[transition-state theory on rev-vdW-DF2//r2SCAN+rVV10 (no better than guessing on published processes)] pristine W(110) compared with an amorphous Si3N4 surface carrying 4.3 NH2 and 4.3 NH groups per nm², initial uptake of dichlorobis(cyclopentadienyl)hafnium after the inhibitor (dimethylamino)trimethylsilane (100 Pa; a layer with a one-molecule gap in each cell wherever it stays), precursor at 10 Pa (remark: this method missed its lab check on sticking probabilities; first steps on ideal surfaces, not a film's selectivity; one patch of a glass that a learned potential made; the reference surface relaxed to a lower form; the slab has a lower form; this approach missed its lab check on selectivity; uptake on W(110) may be too high): log10 of the uptake selectivity for W(110) over Si3N4 (ratio of rates) at 150 °C = 8.1